dissociative electron ionisation of an isolated WSF4 molecule giving neutral WF4, S⁺ and 2 outgoing electrons
functional: CCSD(T)//ωB97X-D3(BJ)
remark: not checked against measurements
thermochemical threshold at 0 K: 15.10 eV

gas-phase ion-pair formation e⁻ + HfEtCl3 → HfEtCl2⁺ (rearranged) + Cl⁻ + e⁻
functional: ωB97M-V//ωB97X-D3(BJ)
remark: not checked against measurements
thermochemical threshold at 0 K: 8.57 eV

the gas-phase dissociative ionization e⁻ + MoCl4 → MoCl3⁺ + Cl + 2 e⁻
functional: PBE0-D3(BJ)//ωB97X-D3(BJ)
remark: not checked against measurements
thermochemical threshold at 0 K: 12.40 eV

gas-phase reaction e + Pt(CO)2 → CO⁺ + Pt(CO) + 2e
functional: CCSD(T)//ωB97X-D3(BJ)
remark: not checked against measurements
thermochemical threshold at 0 K: 15.98 eV

dissociative electron ionisation of an isolated Ru(O)H2 molecule giving neutral RuH2, O⁺ and 2 outgoing electrons
functional: r²SCAN-D4//ωB97X-D3(BJ)
remark: not checked against measurements
thermochemical threshold at 0 K: 19.19 eV

gas-phase dissociative electron attachment e⁻ + ZrCl(OEt) → ZrCl + OEt⁻
functional: CCSD(T)//ωB97X-D3(BJ)
remark: not checked against measurements; a ground state's spin is unsure
thermochemical threshold at 0 K: 3.80 eV

gas-phase dissociative ionization e⁻ + MoCp(allyl) → MoCp⁺ + allyl + 2 e⁻
functional: B2GP-PLYP-D3(BJ)//ωB97X-D3(BJ)
remark: not checked against measurements; a ground state's spin is unsure
thermochemical threshold at 0 K: 9.55 eV

dissociative electron attachment to gas-phase CH2ClI yielding CH2I⁻ + Cl
functional: PBE0-D3(BJ)//ωB97X-D3(BJ)
remark: not checked against measurements
thermochemical threshold at 0 K: 2.35 eV

gas-phase dissociative electron attachment e⁻ + ZrCp(NMe2) → ZrCp⁻ + NMe2
functional: r²SCAN-D4//ωB97X-D3(BJ)
remark: not checked against measurements
thermochemical threshold at 0 K: 2.96 eV

the gas-phase dissociative ionization e⁻ + BOF → BF⁺ + O + 2 e⁻
functional: CCSD(T)//ωB97X-D3(BJ)
remark: not checked against measurements
thermochemical threshold at 0 K: 18.40 eV

the gas-phase dissociative electron attachment e⁻ + Cu(nacnac)(PH3) → Cu(PH3)⁻ (as loosely held pieces) + nacnac, nacnac: N,N'-dimethyl-2,4-pentanediiminato
functional: B2GP-PLYP-D3(BJ)//ωB97X-D3(BJ)
remark: not checked against measurements; spin-contaminated
thermochemical threshold at 0 K: 3.84 eV

gas-phase dissociative ionization e⁻ + GeMe(vinyl) → Ge(vinyl) + CH3⁺ + 2 e⁻
functional: B2GP-PLYP-D3(BJ)//ωB97X-D3(BJ)
remark: not checked against measurements
thermochemical threshold at 0 K: 12.51 eV

gas-phase ion-pair formation e⁻ + nPrCOOH → CH2C(O)OH⁻ + C2H5⁺ + e⁻, parent molecule: butyric acid
functional: r²SCAN-D4//ωB97X-D3(BJ)
remark: not checked against measurements
thermochemical threshold at 0 K: 9.90 eV

gas-phase ion-pair formation e⁻ + Me2SO2 → CH3SO2CH2⁺ (rearranged) + H⁻ + e⁻, parent molecule: dimethyl sulfone
functional: PBE0-D3(BJ)//ωB97X-D3(BJ)
remark: not checked against measurements
thermochemical threshold at 0 K: 11.32 eV

gas-phase dissociative ionization e⁻ + Ru(EtCp)(dmpd) → Ru(dmpd)⁺ + EtCp + 2 e⁻, dmpd: 2,4-dimethylpentadienyl
functional: PBE0-D3(BJ)//ωB97X-D3(BJ)
remark: not checked against measurements
thermochemical threshold at 0 K: 10.81 eV

electron-impact fragmentation of Co(SiCl3)(CO)3 gas into the anion Co(SiCl3)(CO)2⁻ and the cation CO⁺
functional: ωB97M-V//ωB97X-D3(BJ)
remark: not checked against measurements; the double hybrid and the other functionals disagree
thermochemical threshold at 0 K: 12.74 eV